Crystal; Symmetry; Case; Theory; Remark; Valence band maximum below the vacuum level [eV]
aluminum oxide (Al2O3); C2/m; (100) slab; r²SCAN; -; 7.12
silver indium sulfide (AgInS2); Pnma; (100) slab; r²SCAN; -; 6.16
barium chromium sulfide (BaCrS3); Immm; (101) slab; r²SCAN; -; 4.62
manganese molybdenum fluoride (Mn2MoF7); C2; (100) slab; r2SCAN+U; -; 6.86
CaCoBH(001); P4/nmm; ISPIN = 1; r²SCAN; -; 3.05
matlockite-type PrOCl(001); -; -; r2SCAN+rVV10; 4f levels left out; 7.42
PrBi2O4Cl(001); P4/mmm; -; r2SCAN+rVV10; 4f levels left out; 6.97
strontium iodide (SrI2); Pbca; (211) slab; r2SCAN+rVV10; -; 6.37